Task: estimate the r2SCAN+rVV10 with HSE06 band edges result for a LiPd(0001) (P-6m2)/B(10-11) (R-3m) Schottky contact, coincidence cell 2 (remark: this method failed a lab check: a barrier's change between two metals on one substrate).
Answer: Schottky barrier Φn 1.72 eV and Schottky barrier Φp 0.331 eV

Q: What does r2SCAN+rVV10 with HSE06 band edges give for NaYS2(10-14) (R-3m)/BAs(110) (F-43m), coincidence cell 3?
A: The valence band lineup (film measured from the substrate) is -1.16 eV and the conduction band lineup (film measured from the substrate) is 0.269 eV.

Task: estimate the r2SCAN+rVV10 result for AlTi4N3(0001) (P63/mmc) with a Ru7B3(10-10) (P63mc) overlayer.
Answer: W_sep 5.83 J/m², minimum distance across the interface d_min 2.41 Å and CPD -0.100 eV

Task: estimate the r2SCAN+rVV10 with HSE06 band edges result for an Au(100) (Fm-3m)/NdSF(001) (P4/nmm) Schottky contact (remark: this method failed a lab check: a barrier's change between two metals on one substrate; 4f levels left out).
Answer: Schottky barrier Φn 0.0610 eV and Schottky barrier Φp 1.99 eV

Q: What does r2SCAN+rVV10 give for C2/m Ni3Sn4(001) on P6/mmm NdGa2(10-12)?
A: The W_sep is 2.01 J/m², the minimum distance across the interface d_min is 2.49 Å and the CPD is 1.64 eV.

Task: estimate the r2SCAN+rVV10 result for SrTiO3(100) (Pm-3m) with an As2Te3(100) (C2/m) overlayer.
Answer: W_sep 0.293 J/m², minimum distance across the interface d_min 2.98 Å and interface dipole barrier -0.485 eV

Q: What does r2SCAN with HSE06 band edges give for Ni on InP(001) (remark: this method failed a lab check: a barrier's change between two contacts on one III–V crystal; this method failed a lab check: a barrier's change between two nitrides or other such compounds on Si or Ge)?
A: The Schottky barrier Φn is 0.309 eV and the Schottky barrier Φp is 1.03 eV.
Experiment gives Ni on InP a Schottky barrier for electrons of 0.32 eV (single crystal, (110) face, n-type, clean UHV-cleaved surface, I-V) and a Schottky barrier for holes of 0.9 eV ((100) face, 300 K, p-type, chemically etched surface, I-V).

Q: What does r2SCAN+rVV10 give for Sc(0001) on KBr(001) (rock salt structure)?
A: The interlayer distance at the interface is 2.39 Å.

Task: estimate the r2SCAN+rVV10 result for CsAuCl3(100) (I4/mmm) with a PbS(110) (Fm-3m) overlayer, coincidence cell 2.
Answer: W_sep 0.287 J/m², minimum distance across the interface d_min 2.98 Å and interface dipole barrier -0.857 eV

Q: What does DFT-r2SCAN give for CoGaMn (space group P-3m1, #164)?
A: The calculated energy gap is 0.0 eV.

Task: estimate the DFT-r2SCAN result for the PdGe/GaSb(100) interface.
Answer: specific interfacial energy 0.536 J/m²

Q: What does r2SCAN+rVV10 give for SrCN2(01-12) (R-3m) with a ZrS(001) (P4/nmm) overlayer (remark: this method failed a lab check: work of separation)?
A: The W_sep is 0.556 J/m².